First-principles data

Within DFT (r2SCAN), SrCdAlF$_7$ [P4mm, tetragonal] is found to have a ΔH$_f$ of -3.46 eV atom⁻¹. Within DFT (r2SCAN), CoZn2In [P21] (remark: the magnetic order is undecided) is found to have a largest local moment of 1.73 μB, a spontaneous magnetization of 0.28 T, a Fermi-level spin polarization magnitude of 16 % and an energy of the lowest non-ferromagnetic order relative to the ferromagnetic state of 0.0 meV per magnetic atom.